First-principles data

Calculations on tantalum(V) oxide (Ta2O5) [Cmmm] (+3% uniaxial strain along [100]) with DFT-PBE yield a harmonic average of the effective mass of holes over crystal directions of 2.314 mₑ, a ΔE vs. the undeformed cell of 9.473 meV per atom and a σ_uniaxial (tensile > 0) of 7.352 GPa. With DFT-PBE, we obtain for rutile stannic oxide [P42/mnm] (-1% biaxial strain in the (001) plane) (remark: doubtful) a low-frequency dielectric constant of 13. Experimentally, unstrained SnO2 (P42/mnm) has a static permittivity of 9 (ceramic). With PET-OMat-S (machine-learned potential), we obtain for Mg2SnGeO6 [R3] (remark: without LO-TO splitting) a highest phonon wavenumber at q = 0 (without LO–TO splitting) of 664 1/cm. With PBE+D3(BJ), we obtain for SnGeS2Te2 [Pm] (at 4.5 GPa) a unit-cell edge length a of 5.714 Å, a unit cell dimension b of 3.751 Å, a unit cell dimension c of 6.251 Å, a D_calc of 6.368 g cm⁻³, an average nearest-neighbor distance of 2.620 Å and a minimum distance from S to its nearest neighbors of 2.379 Å. With DFT-PBEsol, we obtain for cooperite (platinum monosulfide) (-1% biaxial strain in the (001) plane) a ΔE vs. the undeformed cell of 1.881 meV per atom and an average in-plane stress (tensile positive) of -1.594 GPa. With DFT-PBE, we obtain for Li4Cl3Br [C2/m] (+1.2% biaxial strain in the (010) plane) an average electron effective mass of 0.40 mₑ. With DFT-PBEsol, we obtain for the scandium aluminum nitride ScAlN2 [P3m1] a heat of formation of -1.6 eV/atom. With DFT-PBEsol, we obtain for GaAlNP [R3m] (at 5 GPa) a cell volume per atom of 14 Å³/atom.